Simulation summary

## zirconium tantalum silicide ZrTaSi2 (#26)
TM results
density of states within about 0.4 eV of the Fermi level: 0.440 states/eV per atom

## intermetallic Pt3Rh (#221)
vdW-DF-C09 results
lowest optical phonon at the zone centre (negative if imaginary): 132.2 cm⁻¹